Calculated properties

## HfO2 [Pca21], W-for-Hf substitution, charge -1, spin 3/2, about C1 symmetry, nucleus: O with 2 Hf at 2.09 to 2.11 Å and 1 W at 2.13 Å, 2.13 Å from the atom with the most spin
HSE06 results
remark: the electron may be partly the host's own
smallest-magnitude principal value of the ¹⁷O hyperfine tensor: -0.87 MHz
¹⁷O principal hyperfine coupling constant (middle by magnitude): 1.35 MHz
largest-magnitude principal value of the ¹⁷O hyperfine tensor: 4.94 MHz
core-polarization contribution to the ¹⁷O isotropic hyperfine coupling constant: 1.12 MHz

## HfZrO4 [Pc], Sr on Hf's site next to Sr on Hf's site, polar orthorhombic phase, Hf and Zr in alternate (001) planes, charge -1, spin 1/2, about C1 symmetry, nucleus: O with 1 O at 2.06 Å, 2 Hf at 2.16 to 2.28 Å and 2 Zr at 2.16 to 2.38 Å, 2.06 Å from the atom with the most spin
HSE06 results
remark: this charge is never the stable one
smallest-magnitude principal value of the ¹⁷O hyperfine tensor: -18.3 MHz
¹⁷O principal hyperfine coupling constant (middle by magnitude): -18.5 MHz
largest-magnitude principal value of the ¹⁷O hyperfine tensor: -200 MHz
core-polarization contribution to the ¹⁷O isotropic hyperfine coupling constant: 51.8 MHz

## tetragonal rutile SnO2, Cr-for-Sn substitution, charge +2, spin 1, about C2v symmetry, nucleus: O with 2 Sn at 2.21 Å and 1 Cr at 2.26 Å, 2.26 Å from the atom with the most spin
HSE06 results
smallest-magnitude principal value of the ¹⁷O hyperfine tensor: 38.9 MHz
¹⁷O principal hyperfine coupling constant (middle by magnitude): 39.6 MHz
largest-magnitude principal value of the ¹⁷O hyperfine tensor: -161 MHz
core-polarization contribution to the ¹⁷O isotropic hyperfine coupling constant: 58.1 MHz

## rock-salt MgO, Sc-for-Mg substitution paired with a Ga-for-Mg substitution, charge -1, spin 1/2, about C2v symmetry, nucleus: O with 4 Mg at 1.89 to 2.14 Å and 1 Sc at 2.15 Å, 2.15 Å from the atom with the most spin, mean of 2 alike
HSE06 results
smallest-magnitude principal value of the ¹⁷O hyperfine tensor: -0.55 MHz
¹⁷O principal hyperfine coupling constant (middle by magnitude): 1.18 MHz
largest-magnitude principal value of the ¹⁷O hyperfine tensor: -9.15 MHz
core-polarization contribution to the ¹⁷O isotropic hyperfine coupling constant: 2.59 MHz

## α-Al2O3 [R-3c], Mg-for-Al substitution paired with a Ca-for-Al substitution, charge -1, spin 1/2, about C1 symmetry, nucleus: O with 2 Al at 1.85 to 1.92 Å, 1 Mg at 1.99 Å and 1 Ca at 2.12 Å, with the most spin
HSE06 results
smallest-magnitude principal value of the ¹⁷O hyperfine tensor: 10.5 MHz
¹⁷O principal hyperfine coupling constant (middle by magnitude): 10.8 MHz
largest-magnitude principal value of the ¹⁷O hyperfine tensor: -235 MHz
core-polarization contribution to the ¹⁷O isotropic hyperfine coupling constant: 68.2 MHz

## monoclinic ZrO2, Ti-for-Zr substitution paired with a N-for-O substitution, charge 0, spin 1/2, on the O site with 3 Zr at a mean 2.09 Å, about C1 symmetry, nucleus: O with 3 Zr at 2.03 to 2.18 Å, 2.82 Å from the atom with the most spin
HSE06 results
remark: this charge is never the stable one
smallest-magnitude principal value of the ¹⁷O hyperfine tensor: -4.03 MHz
¹⁷O principal hyperfine coupling constant (middle by magnitude): -4.31 MHz
largest-magnitude principal value of the ¹⁷O hyperfine tensor: -18.4 MHz
core-polarization contribution to the ¹⁷O isotropic hyperfine coupling constant: 3.83 MHz

## rutile GeO2 [P42/mnm], Cd-for-Ge substitution, charge -1, spin 1/2, about D2h symmetry, nucleus: O with 3 Ge at 1.87 to 1.90 Å, 4.46 Å from the atom with the most spin, mean of 8 alike
HSE06 results
smallest-magnitude principal value of the ¹⁷O hyperfine tensor: 0.59 MHz
¹⁷O principal hyperfine coupling constant (middle by magnitude): 0.74 MHz
largest-magnitude principal value of the ¹⁷O hyperfine tensor: -6.02 MHz
core-polarization contribution to the ¹⁷O isotropic hyperfine coupling constant: 1.72 MHz

## zircon-type ZrSiO4, interstitial H atom, charge 0, spin 1/2, about C1 symmetry, nucleus: O with 1 H at 0.99 Å, 1 Si at 1.69 Å and 2 Zr at 2.32 to 2.46 Å, 2.32 Å from the atom with the most spin
HSE06 results
remark: this charge is never the stable one
smallest-magnitude principal value of the ¹⁷O hyperfine tensor: 3.48 MHz
¹⁷O principal hyperfine coupling constant (middle by magnitude): 6.22 MHz
largest-magnitude principal value of the ¹⁷O hyperfine tensor: 6.50 MHz
core-polarization contribution to the ¹⁷O isotropic hyperfine coupling constant: -0.02 MHz

## hexagonal La2O3 [P-3m1], Sc-for-La substitution, charge +1, spin 1/2, about Cs symmetry, nucleus: O with 5 La at 2.74 to 2.80 Å and 6 O at 3.00 to 3.13 Å, with the most spin
HSE06 results
smallest-magnitude principal value of the ¹⁷O hyperfine tensor: 83.9 MHz
¹⁷O principal hyperfine coupling constant (middle by magnitude): 84.4 MHz
largest-magnitude principal value of the ¹⁷O hyperfine tensor: -284 MHz
core-polarization contribution to the ¹⁷O isotropic hyperfine coupling constant: 106 MHz

## beta-Ga2O3, S-for-O substitution paired with a Mg-for-Ga substitution, charge 0, spin 1/2, on the O site with 3 Ga at a mean 1.91 Å and the Ga site with 6 O at a mean 2.00 Å, about C1 symmetry, nucleus: O with 3 Ga at 1.86 to 2.03 Å and 1 Mg at 2.14 Å, 2.98 Å from the atom with the most spin
HSE06 results
remark: this charge is never the stable one
smallest-magnitude principal value of the ¹⁷O hyperfine tensor: -5.22 MHz
¹⁷O principal hyperfine coupling constant (middle by magnitude): -5.43 MHz
largest-magnitude principal value of the ¹⁷O hyperfine tensor: -15.0 MHz
core-polarization contribution to the ¹⁷O isotropic hyperfine coupling constant: 2.40 MHz

## alpha-quartz SiO2 [P3221], interstitial Cu atom paired with a C-for-O substitution, charge +2, spin 1/2, about C1 symmetry, nucleus: O with 2 Si at 1.60 to 1.61 Å, 2.67 Å from the atom with the most spin
HSE06 results
remark: may be spin-contaminated
smallest-magnitude principal value of the ¹⁷O hyperfine tensor: -16.8 MHz
¹⁷O principal hyperfine coupling constant (middle by magnitude): -18.5 MHz
largest-magnitude principal value of the ¹⁷O hyperfine tensor: -32.9 MHz
core-polarization contribution to the ¹⁷O isotropic hyperfine coupling constant: 4.29 MHz

## anatase (TiO2), Cr-for-Ti substitution, charge +2, spin 1, about Cs symmetry, nucleus: O with 1 Cr at 1.78 Å and 2 Ti at 2.02 Å, 1.78 Å from the atom with the most spin
HSE06 results
remark: a lower, rearranged state exists; the ground state is unsure
smallest-magnitude principal value of the ¹⁷O hyperfine tensor: 3.23 MHz
¹⁷O principal hyperfine coupling constant (middle by magnitude): -5.57 MHz
largest-magnitude principal value of the ¹⁷O hyperfine tensor: 10.1 MHz
core-polarization contribution to the ¹⁷O isotropic hyperfine coupling constant: -2.77 MHz

## wurtzite ZnO, Mg-for-Zn substitution paired with an Ag-for-Zn substitution, charge +1, spin 1, about C1 symmetry, nucleus: O with 3 Zn at 1.96 to 2.01 Å and 1 Ag at 2.08 Å, 2.08 Å from the atom with the most spin
HSE06 results
smallest-magnitude principal value of the ¹⁷O hyperfine tensor: -1.66 MHz
¹⁷O principal hyperfine coupling constant (middle by magnitude): 4.96 MHz
largest-magnitude principal value of the ¹⁷O hyperfine tensor: -42.1 MHz
core-polarization contribution to the ¹⁷O isotropic hyperfine coupling constant: 15.3 MHz

## 3C-GaP, interstitial H atom paired with an O-for-P substitution, charge +1, spin 1/2, about Cs symmetry, nucleus: O with 1 H at 0.99 Å and 2 Ga at 2.03 to 2.04 Å, part of the defect, 3.17 Å from the atom with the most spin
HSE06 results
remark: this charge is never the stable one
smallest-magnitude principal value of the ¹⁷O hyperfine tensor: -108 MHz
¹⁷O principal hyperfine coupling constant (middle by magnitude): -109 MHz
largest-magnitude principal value of the ¹⁷O hyperfine tensor: -143 MHz
core-polarization contribution to the ¹⁷O isotropic hyperfine coupling constant: 6.88 MHz

## zircon-type HfSiO4, Si antisite on the Hf site paired with a La-for-Hf substitution, charge -2, spin 1/2, about C1 symmetry, nucleus: O with 1 Si at 1.60 Å and 1 Hf at 2.10 Å, 2.6 Å from the atom with the most spin
HSE06 results
smallest-magnitude principal value of the ¹⁷O hyperfine tensor: -53.0 MHz
¹⁷O principal hyperfine coupling constant (middle by magnitude): -53.1 MHz
largest-magnitude principal value of the ¹⁷O hyperfine tensor: -66.8 MHz
core-polarization contribution to the ¹⁷O isotropic hyperfine coupling constant: 2.65 MHz

## tetragonal TiSrO3, O vacancy paired with a Mg-for-Ti substitution, charge +1, spin 1/2, on the O site with 4 Sr and 2 Ti at a mean 2.49 Å, about C1 symmetry, nucleus: O with 2 Ti at 1.93 to 2.02 Å and 3 Sr at 2.65 to 2.85 Å, 2.85 Å from the atom with the most spin
HSE06 results
remark: this charge is never the stable one; some of the distortion may be the host's own
smallest-magnitude principal value of the ¹⁷O hyperfine tensor: 0.14 MHz
¹⁷O principal hyperfine coupling constant (middle by magnitude): 0.19 MHz
largest-magnitude principal value of the ¹⁷O hyperfine tensor: -16.7 MHz
core-polarization contribution to the ¹⁷O isotropic hyperfine coupling constant: 4.83 MHz